Crystal  Space group  Case  Functional  Remark  Result
wurtzite-type GaN with magnesium substituted on 16.7% and hafnium on 16.7% of the cation sites  -  fully relaxed, single Ga32Mg8Hf8N48 SQS  DFT (r2SCAN)  not checked against measurements  thickness-mode electromechanical coupling coefficient kt² 7.9 %
gaseous MeNHNH2  -  name: methylhydrazine  ωB97M-V//ωB97X-D3(BJ)  -  cation relaxation energy (E_relaxed − E_neutral geometry) -1.88 eV
electron-impact ion-pair formation from gas-phase Ag(C2H4) giving C2H4⁺ + Ag⁻  -  -  CCSD(T)//ωB97X-D3(BJ)  not checked against measurements  minimum energy thermochemically required for the reaction at 0 K 9.28 eV
α-quartz SiO2  P3221  Pt on Si's site, charge +1, spin 1/2, about C2 symmetry  DD-PBE0 on HSE06 geometries  the ground state is unsure  integrated spin density summed over all O sites 0.60 electrons; integrated spin density summed over all Pt sites 0.40 electrons; integrated spin density summed over all Si sites 0.00 electrons
electron-attachment-induced fragmentation of vapor-phase SnF3Br into SnF3⁻ and neutral Br  -  -  B2GP-PLYP-D3(BJ)//ωB97X-D3(BJ)  not checked against measurements  minimum energy thermochemically required for the reaction at 0 K -1.15 eV
Mn(CO)5Br(cr)  -  molecular crystal, SG Pnma, 4 f.u./primitive cell  rev-vdW-DF2  this method missed its lab check on differences between like compounds  zero-point energy difference (gas − solid) -2.8 kJ mol⁻¹
isolated Ir(ads) at step B (triangular microfacet) of Ru(0001)  -  -  DFT-PBEsol  -  E_step − E_terrace (adatom at the lower step edge) -0.870 eV
Al(CH3)I2 adsorbed on the Mo(111) surface  -  -  optB88-vdW//rev-vdW-DF2  the same calculation in rev-vdW-DF2 missed its lab check  ΔE_ads (negative for stable adsorption) -3.93 eV; formation energy (reference phases: Al(s), CH4(g), HI(g), H2(g)) -5.44 eV
the gas-phase addition MoOCl4 + N2H4 → Mo(NH2NH)(OH)Cl4  -  -  ωB97M-V//ωB97X-D3(BJ)  -  quantum tunnelling correction factor at 100 °C from the Eckart model for the highest transition state 7.9; quantum tunnelling correction factor at 200 °C from the Eckart model for the highest transition state 3.3; quantum tunnelling correction factor at 300 °C from the Eckart model for the highest transition state 2.2; quantum tunnelling correction factor at 400 °C from the Eckart model for the highest transition state 1.8
InP(110) + 8.2 F/nm² (adsorbed on the bare surface)  -  1.47 nm² supercell  RPBE//r²SCAN+rVV10  a rebuilt layer, which a real surface needn't reach; r2SCAN+rVV10 missed its lab check on level shifts  shift of the vacuum level from the unmodified surface, relative to the potential deep in the slab 1.06 eV
Rh2Si  Pnma  (101) surface, outer planes as cut: Rh/Rh/Si/Si at depths of 0.0/0.2/0.5/1.5 Å, axes: 5.5 × 3.9 × 7.4 Å  rev-vdW-DF2  not checked against measurements  E_vac − E_F 4.79 eV
wurtzite AlN carrying Ca on the cation sublattice at 2.08% site occupancy and O on the anion sublattice at 2.08% site occupancy  -  zero stress, single Al47CaN47O SQS, monodomain state  hybrid DFT (HSE06)  not checked against measurements  piezoelectric coefficient e33 1.57 C/m²; piezoelectric coefficient e31 -0.61 C/m²; piezoelectric coefficient e15 -0.33 C/m²; e31,f piezoelectric coefficient of a substrate-clamped film -1.09 C/m²
clean AlAs(110)  -  gain peak (mostly the As-H stretch of AsH bonded to Al and C) in the infrared difference spectrum (after less before, reacting groups only, field normal to the surface, 20 cm-1 line width) of the step AsH2C(CH3)3(g) → AsHC(CH3)3* + H* (at two bonded surface atoms (bare Al and bare As)), 1.4 nm² surface cell  r²SCAN+rVV10  the product may have lower forms  harmonic frequency 2163 1/cm
LiIrAl2  Fm-3m  r2SCAN structure  LAK  -  ballistic conductance per unit area across the (001) plane 0.891 ×10¹⁵ S/m²; ballistic conductance per unit area across the (110) plane 0.884 ×10¹⁵ S/m²; ballistic conductance per unit area across the (111) plane 0.871 ×10¹⁵ S/m²
a-HfO2 with a surface OH coverage of 6.7 per nm²  -  reaction O-H* + MoCl5 → O-MoCl4* + HCl at a full inhibitor layer of ethanol (bound by EtOH + OH* → C2H5O* + H2O; 5.9 per nm²), less one molecule per cell,, 1.19 nm² surface unit cell, gas-phase pressure of 10 Pa  transition-state theory on r²SCAN+rVV10  not checked against measurements; from a constrained structure, not a true saddle; one patch of a glass that a learned potential made; with estimated vibrations  log10 of the fraction of impinging molecules that react at 400 °C -4.0
gas-phase reaction Si(CH3)3(OCH3) + Si(OH)(CH3)(OSiH3)2 → Si(CH3)(OSiH3)2(OSi(CH3)3) + CH3OH  -  second reactant: a molecular model of a silanol beside a methyl; surface modeled: a low-k organosilicate  ωB97X-D3(BJ)  -  bond length r(Si–O) (reactant 1, reacting bond) 1.66 angstrom; Mayer bond order of the first reactant's reacting silicon–oxygen bond 1.12; Hirshfeld atomic charge on silicon in reactant 1 0.43 e; r(H-O) for the reacting bond of reactant 2 0.96 angstrom; Mayer bond order in reactant 2 of the H–O bond involved in the reaction 0.93